{"compound": "alpha-quartz SiO2", "system": "O–Sn defect pair (O_i–Sn_Si), +1 charge state, S = 1/2, symmetry close to C1", "method": "r2SCAN on HSE06 geometries", "total spin population on the O atoms [electrons]": 1.00, "total spin population on the Si atoms [electrons]": 0.00, "total spin population on the Sn atoms [electrons]": 0.00}
{"compound": "monoclinic HfO2", "space_group": "P21/c", "system": "vacancy–Ti defect pair (Vac_O–Ti_Hf), charge +1, spin 1/2, on the O site with 3 Hf at a mean 2.08 Å, about C1 symmetry, nucleus: Ti with 6 O at 1.96 to 2.28 Å, part of the defect and with the most spin", "method": "PBEsol on HSE06 geometries", "Voronoi spin population of the atom [electrons]": 0.747}
{"compound": "monoclinic (P21/c) ZrO2", "system": "clamped to the polar phase's (001) plane at +3% biaxial strain, in its own lowest orientation", "method": "r2SCAN", "remark": "not checked against measurements", "direction-averaged clamped-strain static permittivity": 20.5, "static relative permittivity perpendicular to the film, strain fixed, long and twofold axes in-plane": 22.6, "mean electronic dielectric constant": 4.84, "smallest principal component of the clamped static dielectric tensor": 17.3, "intermediate principal value of the clamped static dielectric tensor": 21.5, "largest principal low-frequency dielectric constant, clamped (fixed strain)": 22.7}
{"compound": "the aqueous cleavage of the Si-O bond of Si(OH)F2-OSiH3 (a cluster model of SiO2) by water (helped by H2PO4⁻)", "system": "3 further explicit waters, etchant at 1 mol/L, associative path", "method": "r2SCAN-D4/SMD//B3LYP-D4", "remark": "this method missed its lab check", "complexation free energy at 25 °C (reactant complex minus separated reactants) [kJ/mol]": -1.2, "Gibbs free energy of the first transition state (Si-O bond formation) relative to the separated reactants at 25 °C [kJ/mol]": 21.5, "G(first intermediate, adduct) − G(separated reactants) at 25 °C [kJ/mol]": 9.9, "G_rel of the 2nd TS (H transfer, 25 °C, reference: reactants at infinite separation) [kJ/mol]": 6.6, "ΔG of the second intermediate vs. separated reactants (adduct, 25 °C) [kJ/mol]": 2.7, "Int3 adduct free energy vs. free reactants (25 °C) [kJ/mol]": 26.4}
{"compound": "gas-phase reaction e + SbO2F → SbO2 + F⁺ + 2e", "method": "r2SCAN-D4//ωB97X-D3(BJ)", "remark": "not checked against measurements", "thermodynamic threshold (T = 0 K) [eV]": 21.19}
{"compound": "capture of a free electron by vapor-phase Mo(C6H6)(CO)2 with dissociation to Mo(C6H6)(CO)⁻ + CO", "method": "ωB97M-V//ωB97X-D3(BJ)", "remark": "not checked against measurements", "thermodynamic threshold (T = 0 K) [eV]": 1.27}
{"compound": "bare Ru(0001) surface", "system": "(cyclopentadienyl)tris(dimethylamido)hafnium adsorbed on a full inhibitor layer of benzotriazole (bound by benzotriazole → C6H5N3*; 1.9 per nm²), less one molecule per cell,, simulation cell cross-section 1.57 nm²", "method": "rev-vdW-DF2//r2SCAN+rVV10", "remark": "not checked against measurements", "molecular ΔE_ads (negative for binding) [eV]": -1.17}
{"compound": "Ta", "space_group": "Im-3m", "system": "freestanding 0.98-nm-diameter nanowire oriented along the [111] direction, temperature 300 K, axial current flow, 12 atoms in the 1D unit cell", "method": "PBEsol + non-self-consistent spin-orbit coupling on rescaled r2SCAN geometries", "remark": "not checked against measurements; functionals differ widely on its moments", "ballistic Landauer conductance at μ − EF = -0.2 eV [G₀]": 7.70, "ballistic Landauer conductance at μ − EF = -0.1 eV [G₀]": 9.73, "ballistic Landauer conductance at μ − EF = +0.1 eV [G₀]": 10.1, "ballistic Landauer conductance at μ − EF = +0.2 eV [G₀]": 8.50}
{"compound": "Gd,Ti-codoped t-ZrO2 (P42/nmc) with 6.25% Gd and 3.12% Ti on the cation sublattice and 1.56% of O sites vacant for charge compensation", "system": "relaxed lattice parameters and positions (zero stress), one Zr29Gd2TiO63 SQS, no configurational averaging", "method": "HSE06", "remark": "the same calculation in r2SCAN+rVV10 missed its lab check", "direction-averaged clamped-strain static permittivity": 39.4, "smallest principal component of the clamped static dielectric tensor": 21.6, "intermediate principal value of the clamped static dielectric tensor": 45.4, "largest principal low-frequency dielectric constant, clamped (fixed strain)": 51.1}
{"compound": "amorphous In-Ga-Zn oxide (In:Ga:Zn = 2:1:2)", "system": "O atom (bonded to 1 In, 1 Ga and 2 Zn at 1.85 to 2.15 Å), defect-free, quenched sample 4", "method": "r2SCAN", "remark": "such values missed their lab check; a learned potential made the glass", "C_Q(¹⁷O) [MHz]": -2.96, "ηQ": 0.08}
{"compound": "3C-SiC crystal (F-43m) with 3.0×10²¹ bismuth atoms per cubic centimeter incorporated on 6.25% of its silicon sites", "system": "regularly spaced neutral dopants, constrained to the pristine r2SCAN cell, no SO coupling", "method": "r2SCAN", "remark": "the same calculation in HSE06 missed its lab check", "optical mass for the same number of electrons added to the frozen bands of the undoped host [m0]": 0.413, "unscreened plasma frequency ħω_p (rigid-band model of the undoped host, same electron density) [eV]": 3.18}
{"compound": "interstitial Cl in amorphous In-Zn oxide (In:Zn = 1:3)", "system": "charge -1, as a chloride ion, with Cl bonded to Zn at 2.49 Å, In at 2.83 Å", "method": "r2SCAN", "remark": "a learned potential made the glass", "ω_max of the defect (harmonic, host fixed) [cm-1]": 208, "Bader charge on that Cl atom [e]": -0.71}
{"compound": "Mo(CH3C(CH2)(CH3)N)((CH3)3CN)(N(CH3)2)2 adsorbed on Si-terminated Mo3Si(110)", "method": "RPBE//rev-vdW-DF2", "remark": "the same calculation in rev-vdW-DF2 missed its lab check", "formation energy ΔEf with respect to solid molybdenum and gaseous CH4, NH3 and H2 [eV]": 13.52}
{"compound": "K + Os system (two neutral atoms in free space)", "system": "lowest state found, referenced to the free atoms", "method": "scalar-relativistic ωB97M-V", "remark": "not checked against measurements", "pair interaction energy at an interatomic distance of 0.3 Å [eV]": 8283.4, "pair interaction energy at an interatomic distance of 0.35 Å [eV]": 5544.9, "pair interaction energy at an interatomic distance of 0.4 Å [eV]": 3821.0, "pair interaction energy at an interatomic distance of 0.45 Å [eV]": 2685.7, "pair interaction energy at an interatomic distance of 0.5 Å [eV]": 1933.5, "pair interaction energy at an interatomic distance of 0.6 Å [eV]": 1072.9}
{"compound": "wurtzite Al0.67Sc0.33N with La on 4.17% of the cation sites", "system": "stress-free, one quasi-random Al30Sc16La2N48 cell, lowest unconstrained path found for polarization reversal in 48 formula units", "method": "PBEsol", "remark": "not checked against measurements", "polarisation switching barrier [meV per formula unit]": 60.4}
{"compound": "CuAl", "space_group": "C2/m", "system": "Ru atom occupying an Al lattice site, Al(4i) site with dNN = 2.50 Å (to Cu), cell angle β = 125°", "method": "PBEsol", "remark": "not checked against measurements", "formation energy relative to the most stable Ru site in the extreme Cu-rich limit, where a native defect has zero formation energy [eV]": 2.38, "formation energy relative to the most stable Ru site in the extreme Al-rich limit, where a native defect has zero formation energy [eV]": 3.31, "E_f − E_f,min for Ru sites at mid-range chemical potentials [eV]": 2.85}